crystal & symmetry & theory & result \\
\hline
triclinic C$_{16}$H$_{13}$N$_{3}$O$_{5}$S & P$\bar{1}$ & r²SCAN+rVV10 shifted to the HSE06 gap & absorption threshold for vertical transitions at α = 1 μm⁻¹ 3.23 eV; theoretical offset of the absorption onset above the band gap 0.02 eV; absorption threshold for vertical transitions at α = 10 μm⁻¹ 3.90 eV; direct-transition absorption coefficient α(589 nm) 0.00 per μm; limiting efficiency of a 0.5-micrometre-thick solar cell based on the direct absorption spectrum 2.6 % \\
monoclinic GdDyBr$_{6}$ & C2 & r²SCAN+rVV10 & formation enthalpy -2.1 eV per atom \\